Simulation summary

tetragonal WNi9Zn2 (I4/mmm) was studied in r2SCAN, where its shear modulus equals 87 GPa and its Young's modulus equals 229 GPa.
Within PBEsol, tetragonal Pt4Sn (P4/m) is found to have a shear modulus of 60 GPa and a Young's modulus of 165 GPa.
Within r2SCAN, rhombohedral PbMgO3 (R-3) is found to have a shear modulus of 66.2 GPa and a Young's modulus of 171 GPa.
triclinic Ba3LaCu4OSe4F3 (P-1) was studied in r2SCAN, where its shear modulus equals 26 GPa and its Young's modulus equals 68 GPa.
Within r2SCAN, yttrium scandium gallium garnet (Y3Sc2Ga3O12) is found to have a shear modulus of 82 GPa and a Young's modulus of 210 GPa. Measurements on Y3Sc2Ga3O12 (garnet, Ia-3d) find a Young's modulus of 218 GPa (single crystal, Nd,Cr-doped laser crystal).
Within r2SCAN, trigonal WNiP8 (P-31c) is found to have a shear modulus of 116 GPa and a Young's modulus of 278 GPa.
Within r²SCAN+rVV10, monoclinic BiZn3O3F5 (P21/m) is found to have a shear modulus of 43 GPa and a Young's modulus of 116 GPa.
LaPd15Bi4 (P4/mmm) was studied in r2SCAN, where its shear modulus equals 36 GPa and its Young's modulus equals 99 GPa.
Within PBEsol, orthorhombic Ti3BN (Cmcm) is found to have a shear modulus of 127 GPa and a Young's modulus of 318 GPa.
Within r2SCAN, monoclinic Rb2In3Re5O20 (C2/c) is found to have a shear modulus of 5 GPa and a Young's modulus of 14 GPa.
Within r2SCAN, orthorhombic PdBi3 (Ccce) is found to have a shear modulus of 12 GPa and a Young's modulus of 35 GPa.
orthorhombic Gd2O2(CO3) (Cmcm) was studied in r2SCAN, where its shear modulus equals 54 GPa and its Young's modulus equals 142 GPa.
cubic Mg2Pd6B (Fm-3m) was studied in r2SCAN, where its shear modulus equals 56 GPa and its Young's modulus equals 149 GPa.
hexagonal Li2Ni4O5 (P63mc) was studied in r²SCAN+U+rVV10, where its shear modulus equals 86 GPa and its Young's modulus equals 214 GPa.
triclinic Y2Ni2O7 (P-1) was studied in r2SCAN, where its shear modulus equals 38 GPa and its Young's modulus equals 98 GPa.
cubic Fe6AlSi (Fm-3m) was studied in r2SCAN, where its shear modulus equals 71 GPa and its Young's modulus equals 186 GPa.
Within r²SCAN+rVV10, triclinic K2MoTeF12 (P1) is found to have a shear modulus of 12 GPa and a Young's modulus of 31 GPa.
Within r2SCAN, tetragonal Pd2CuAl (I4/mmm) is found to have a shear modulus of 65 GPa and a Young's modulus of 174 GPa.
Sc6Nb2C7 (Fm-3m) was studied in r2SCAN, where its shear modulus equals 131 GPa and its Young's modulus equals 316 GPa.
Within r2SCAN, monoclinic Ba3Th3Ni2Zn4Si6 (C2/m) is found to have a shear modulus of 45 GPa and a Young's modulus of 112 GPa.
Within r²SCAN+rVV10, monoclinic Hf6Ge7Se7 (P2/c) is found to have a shear modulus of 71 GPa and a Young's modulus of 174 GPa.
Within r2SCAN, rhombohedral ScZr3Fe2Al6 (R3m) is found to have a shear modulus of 84 GPa and a Young's modulus of 203 GPa.
Within r2SCAN, monoclinic Zr7VNi8As8 (Pm) is found to have a shear modulus of 72 GPa and a Young's modulus of 190 GPa.
Within r2SCAN, monoclinic LaTaO4 (P2/c) is found to have a shear modulus of 63 GPa and a Young's modulus of 165 GPa.